MgAcGeBr [R-3m, rhombohedral] by HSE06+D3(BJ) → calculated band gap 1.35 eV
CdZnO2 [C222, orthorhombic] by HSE06 → calculated band gap 1.46 eV
Ta2ZrGe6 [C222, orthorhombic] by WC → calculated band gap 0.00 eV
SrIr2As2 [I4/mmm, tetragonal] by HSE06 → calculated band gap 0.00 eV
Sr3As2 [P-3m1], on the lattice of Ca3As2 by M08-HX → calculated band gap 2.87 eV
Sn2PtS5Se [P3m1] by HSE06 → calculated band gap 1.39 eV
Rb2NaInCl4 [P2/m, monoclinic], at the lattice parameters of Rb2NaInBr4 by N12-SX → calculated band gap 4.19 eV
ZnIn2TiO6 [R3, rhombohedral], ε_[0001] = -3%, uniaxial by r2SCANh → calculated band gap 3.75 eV
Cs2MgBr4 [I4/mmm, tetragonal] by LDA → calculated band gap 3.45 eV
Ca2CdSnN [P4/mmm, tetragonal] by HSE06 → calculated band gap 0.00 eV
NaRhSSe [R3m, rhombohedral] by HSE06 → calculated band gap 1.78 eV
KF2H [P6_3/mmc, hexagonal] by HSE06 → calculated band gap 8.75 eV
lutetium orthoaluminate [R-3c, rhombohedral] by HSE06 → calculated band gap 6.95 eV
MoIr2CuAl4 [P4mm, tetragonal] by HISS → calculated band gap 0.00 eV
YTl2BiSeS3 [Pm, monoclinic] by HSE06 → calculated band gap 1.32 eV
Al3BN2P2 [P-4m2, tetragonal] by vdW-DF-cx → calculated band gap 0.34 eV